First-principles data

r²SCAN predicts that GaSm₃O₆ [Cmc2₁, orthorhombic] has a mean net atomic charge of Sm from Bader analysis of 2.19 e, a mean net atomic charge of Ga from Bader analysis of 1.84 e and a mean net atomic charge of O from Bader analysis of -1.40 e.

r²SCAN predicts that ScFe2Ge2 [I4/mmm] has a calculated energy band gap of 0.00 eV.

r²SCAN predicts that Bi₂IrMg₆ [P6̄2m, hexagonal] has a real relative permittivity (n² − k²) at 633 nm of 4.2 and an absorptive part ε2 of the complex permittivity for 633 nm light of 19.

r²SCAN gives TcReO₆ [Fm3̄m, cubic] an unscreened Drude plasma energy of 5.52 eV, a ħω of the lowest plasmon of 1.93 eV, an optical transparency window width ΔE above the plasmon of 0.27 eV, a solar absorptance of an opaque sample of 39 %, a luminous transmittance T_lum for a 10 nm thin film of 83 % and an avg. Im ε_inter for λ from 800 to 2500 nm of 0.99.

r2SCAN+rVV10 predicts that TiRbIBr₄ [C2/m, monoclinic] has a distance between the nearest titanium and bromine atoms of 2.37 Å, a distance between the nearest titanium and iodine atoms of 2.81 Å and a distance between the nearest rubidium and bromine atoms of 3.43 Å.

r²SCAN predicts that SnAuPr [P6₃mc, hexagonal] has a Pr 5d projected DOS at the Fermi level (states/eV per Pr atom) of 0.30, an Au 5d projected DOS at the Fermi level (states/eV per Au atom) of 0.031, a Sn 5s projected DOS at the Fermi level (states/eV per Sn atom) of 0.004 and a Sn 5p projected DOS at the Fermi level (states/eV per Sn atom) of 0.079.

r2SCAN shifted to the HSE06 gap predicts that CuRbCl₂F [I4/mcm, tetragonal] has a zero-frequency electronic refractive index of 1.80, a high-frequency relative permittivity of 3.23, a n(589 nm) of 1.87, a birefringence in the long-wavelength limit of 0.045, a Δn at 589 nm of 0.084 and an Abbe's number of 13.

r2SCAN+rVV10 predicts that B₃S₃Br₃ [P2₁/c, monoclinic] has a density of states effective mass for electrons of 3.9 m_0, a conduction band effective density of states Nc at 300 K of 2e+20 cm⁻³, an energy of the next conduction band above the lowest one of 0.00 eV, a hole effective mass mp* of 2.7 m_0, an effective hole mass for density of states calculations of 2.7 m_0 and a 300 K effective density of valence-band states NV of 1.1e+20 cm⁻³.

r2SCAN+U gives CuEu₂Ge₄O₁₂ [P1̄, triclinic] a cell volume per atom of 13.6 A^3/atom.

r²SCAN predicts that Ti₂Y₂O₅Se₂ [I4/mmm, tetragonal] has a single-crystal elastic constant C11 of 238 GPa, a single-crystal elastic constant C12 of 68.4 GPa, a single-crystal elastic constant C13 of 55.9 GPa, a single-crystal elastic constant C33 of 57.5 GPa, a single-crystal elastic constant C44 of 45.9 GPa and a single-crystal elastic constant C66 of 107 GPa.

r2SCAN+U+rVV10 gives CsCuMnBr6 [P1] a cell volume per atom of 29.9 A^3/atom.

r²SCAN predicts that NiRh2Cu6 [P-1] has a mean net atomic charge of Ni from Bader analysis of 0.04 e, a mean net atomic charge of Rh from Bader analysis of -0.29 e and a mean net atomic charge of Cu from Bader analysis of 0.09 e.